compound	system	theory	remark	quadrupole coupling C_Q of ¹⁷O [MHz]
amorphous InGaZnO4	O atom (bonded to 2 In and 1 Ga; 2.62 Å from the defect) at interstitial H (charge -1; as H on metal; nearest metals In at 1.8 Å, Zn at 2.0 Å, In at 2.2 Å, In at 2.7 Å and Zn at 2.8 Å)	LAK on r2SCAN geometries	such values missed their lab check; a learned potential made the glass; usually not the lowest form at this charge	5.14